Computed values

We ran r2SCAN on Cs4Pd2TeSe3 [Pm] and found that its cell volume per atom is 34 Å3/atom.
When monoclinic TaAgSrS₄ [#11] is calculated with PBEsol, the cell volume per atom is 24 Å3/atom.
We ran PET-OMat-S (machine-learned potential) on orthorhombic InRuMg₂ [#63] and found that its cell volume per atom is 20 Å3/atom.
When hexagonal AlZn₃Ca₂ [#194] is calculated with PET-MAD-S 1.6 (machine-learned potential), the cell volume per atom is 20 Å3/atom.
We ran PBEsol on orthorhombic Hg₃CdMgTe₅ [#44] and found that its cell volume per atom is 34 Å3/atom.
When cubic CmCd₃O₄ [#221] is calculated with HSEsol, the cell volume per atom is 14 Å3/atom.
When monoclinic TaBa₂Li₃N₄ [#15] is calculated with PET-OMAD-S (machine-learned potential), the cell volume per atom is 15 Å3/atom.
When monoclinic Mo₂SSeTe₂ [#12] is calculated with HSE06+D3, the cell volume per atom is 22 Å3/atom.